With r2SCAN+rVV10, we obtain for Ge2 La6 P1 Te3 (C2/m) a mean La Bader volume of 24.0 Å³, a mean Ge Bader volume of 37.3 Å³, a mean P Bader volume of 34.5 Å³ and a mean Te Bader volume of 42.9 Å³.

With r2SCAN shifted to the HSE06 gap+SOC, we obtain for Ba2Bi2S5 (C2/m) a calculated absorption onset energy minus bandgap of 0.04 eV, a direct absorption onset at α = 10 μm⁻¹ of 1.69 eV, an α_direct at λ = 589 nm of 21 per μm and a η_max of an ideal 0.5 μm thick solar cell (direct transitions only) of 31.7 %.

With r2SCAN meta-GGA, we obtain for Ga1 Pd1 Sc2 (P4/mmm) a magnitude of e²qQ/h at the Pd site of 41.4 MHz, a maximum palladium nuclear quadrupole resonance (NQR) frequency of 12.4 MHz, a Vzz(Ga) of 0.56 ×10²¹ V/m², an asymmetry parameter η of the Ga EFG tensor of 0.00, a magnitude of e²qQ/h at the Ga site of 2.33 MHz and a maximum gallium nuclear quadrupole resonance (NQR) frequency of 1.16 MHz.

Calculations on Ba2 F2 O2 (C2/m) with r2SCAN meta-GGA yield a K0 of 67 GPa.

With r2SCAN+rVV10, we obtain for Ac1 Cs1 S4 V1 (P21/m) a Vzz(Cs) of 4.36 ×10²¹ V/m², an asymmetry parameter η of the Cs EFG tensor of 0.15, a magnitude of e²qQ/h at the Cs site of 0.362 MHz, a maximum cesium nuclear quadrupole resonance (NQR) frequency of 0.077 MHz, a Vzz(Ac) of 19.5 ×10²¹ V/m² and an asymmetry parameter η of the Ac EFG tensor of 0.52.

Calculations on KAl(SeO4)2 (P-3) with r2SCAN meta-GGA yield a convex hull distance ΔE_hull of 0.0 meV/atom, an energy of cohesion of 4.18 eV/atom and a ρ of 3.44 g/cc.

Calculations on vanadyl selenite (P21/c) with r2SCAN+U shifted to the HSE06 gap yield a direct absorption onset at α = 1 μm⁻¹ of 3.59 eV, a calculated absorption onset energy minus bandgap of 0.39 eV, a direct absorption onset at α = 10 μm⁻¹ of 5.25 eV, an α_direct at λ = 589 nm of 0.00 per μm and a η_max of an ideal 0.5 μm thick solar cell (direct transitions only) of 1.1 %.

Calculations on Ti2NbPd8 (C2/m) with r2SCAN meta-GGA yield a density of electronic states at εF of 0.47 per eV per atom.